{"formula": "Co2TeO3Cl2", "sg": "P2_1/m, no. 11", "case": "freestanding sheet, 1 layer", "xc": "r2SCAN+rVV10", "mean NN distance [Å]": 2.019, "thickness t measured between outermost atomic centres [Å]": 8.539, "cell parameter a [Å]": 4.954, "length of lattice vector b [Å]": 6.443}
{"formula": "MgAuBiTe3", "sg": "P2_1/m, no. 11", "case": "(100) facet, 8.4 Å film", "xc": "GGA-PBEsol", "mean NN distance [Å]": 2.796, "distance between the top and bottom atomic planes of the slab [Å]": 7.481, "shortest interatomic distance [Å]": 2.699}
{"formula": "HfVS2Te2", "sg": "P2/m, no. 10", "case": "freestanding sheet, 1 layer", "xc": "rev-vdW-DF2", "mean NN distance [Å]": 2.547, "thickness t measured between outermost atomic centres [Å]": 3.882, "cell parameter a [Å]": 3.521, "length of lattice vector b [Å]": 6.193}
{"formula": "Zr3N2", "sg": "R3m, no. 160", "case": "(11-20) facet, 9.6 Å film", "xc": "r²SCAN", "mean NN distance [Å]": 2.157, "distance between the top and bottom atomic planes of the slab [Å]": 8.203, "shortest interatomic distance [Å]": 2.009}
{"formula": "Ca3Sn", "sg": "P6_3/mmc, no. 194", "case": "(0001) facet, 8.3 Å film", "xc": "r²SCAN", "mean NN distance [Å]": 3.411, "distance between the top and bottom atomic planes of the slab [Å]": 5.691, "shortest interatomic distance [Å]": 3.326}
{"formula": "ZrPt8", "sg": "I4/mmm, no. 139", "case": "(100) facet, 8.4 Å film", "xc": "r²SCAN", "mean NN distance [Å]": 2.734, "distance between the top and bottom atomic planes of the slab [Å]": 7.021, "shortest interatomic distance [Å]": 2.722}
{"formula": "CuPS", "sg": "Pnma, no. 62", "case": "(010) facet, 7.1 Å film", "xc": "r²SCAN", "mean NN distance [Å]": 2.161, "distance between the top and bottom atomic planes of the slab [Å]": 5.620, "shortest interatomic distance [Å]": 2.094}
{"formula": "Ti2Co6B", "sg": "Fm-3m", "case": "(111) surface, 16.7 Å film", "xc": "r²SCAN", "remark": "doubtful", "mean NN distance [Å]": 2.056, "distance between the top and bottom atomic planes of the slab [Å]": 14.83, "shortest interatomic distance [Å]": 1.908}